WPt4Al3 (P4/mmm) was studied in optB88-vdW, where its formation energy equals -0.71 eV/atom.

V4GaSnC2 (P-6m2) was studied in HSE12, where its minimum optical phonon frequency ω_min at the Γ point (imaginary modes negative) equals 92.34 cm^-1.